{"compound": "ScInSiGeO7", "space_group": "P1, No. 1", "method": "DFT-PBE", "cell length a [Å]": 4.872, "b [Å]": 5.505, "c-axis lattice parameter [Å]": 5.509}
{"compound": "WSeS", "space_group": "C2/m, No. 12", "system": "Se_i^×, 24-atom cell, from the pure elements", "method": "PET-OMat-S+D3(BJ) (machine-learned potential)", "E_form [eV]": 2.97}
{"compound": "(11-20)-oriented Al5As4Sb surface", "space_group": "R3m, No. 160", "system": "6.1 Å film", "method": "DFT-PBEsol", "electron affinity (EA) [eV]": 5.11}
{"compound": "BN", "system": "(110)-oriented slab, about 8 Å thick, with Al for the outermost B", "method": "LAK", "calculated band gap [eV]": 0.33}
{"compound": "HfSnS2Se2", "space_group": "Pm, No. 6", "system": "nanosheet, 2 layers", "method": "PBE+D3(BJ)", "avg. NN distance rNN [Å]": 2.579, "separation of the outermost nuclei along the surface normal [Å]": 9.150, "average interlayer spacing [Å]": 6.042}
{"compound": "MgCu2-type ScAl2", "system": "Hf_Sc, 6.25% Hf", "method": "DFT (r2SCAN)", "remark": "doubtful", "density of states N(E) averaged over approximately EF ± 0.4 eV [states/eV per atom]": 0.484}
{"compound": "ZrCl3", "space_group": "P63/mcm", "system": "Ti substituting for Zr, 16.7% Ti", "method": "PBE+D3(BJ)", "remark": "doubtful", "density of states N(E) averaged over approximately EF ± 0.4 eV [states/eV per atom]": 0.270, "total magnetization of the cell [μB]": 0.572, "maximum atom-resolved spin moment [μB]": 0.511}
{"compound": "chalcopyrite CuAlS2", "space_group": "I-42d", "system": "(110) surface, 7.4 Å film", "method": "DFT (r2SCAN)", "surface energy γ [J m-2]": 0.64}
{"compound": "corundum-type In2O3", "space_group": "R-3c, No. 167", "lab value": "a = 5.487, c = 14.51 Å (α, corundum), density 7.31 g/cm³ (rhombohedral)", "method": "DFT-PBEsol", "cell length a [Å]": 5.512, "c-axis lattice parameter [Å]": 14.54, "ρ [g/cm^3]": 7.231, "avg. NN distance rNN [Å]": 2.131, "shortest nearest-neighbor distance [Å]": 2.131}
{"compound": "(0001)-oriented ilmenite-type MgSiO3 surface", "system": "18.3 Å film", "lab value": "bulk MgSiO3 (enstatite, Pbca): band gap 8.8 eV (300 K, normal-incidence specular reflectance)", "method": "HSE06@PBE", "calculated band gap [eV]": 5.62}
{"compound": "Sb2Te3", "space_group": "R-3m, No. 166", "system": "nanosheet, 3 layers", "method": "PBE+D3(BJ)", "electron affinity (EA) [eV]": 4.29}
{"compound": "Zn3SSeTe", "space_group": "P3m1, No. 156", "method": "PET-OMat-S (machine-learned potential)", "min. optical phonon freq. at Γ (imag. as negative) [cm-1]": 39.59}
{"compound": "CuInSe2", "space_group": "P-4m2, No. 115", "system": "Cu_i^×, 32-atom cell, from the pure elements", "method": "DFT (LDA)", "remark": "doubtful: it includes the strain energy of another functional's geometry", "E_form [eV]": 1.53}
{"compound": "BaCa4", "space_group": "I4/m", "method": "DFT-PBEsol", "highest Γ-point phonon frequency of the simulation cell [cm-1]": 149.2}
{"compound": "Sr2HfZrO6", "space_group": "I4/m, No. 87", "method": "MACE-MPA-0+D3(BJ) (machine-learned potential)", "volume [Å³ per atom]": 13.9}
{"compound": "Hf3SSe5", "space_group": "R3, No. 146", "system": "nanosheet, 2 layers", "method": "DFT (LDA)", "electron affinity (EA) [eV]": 5.31}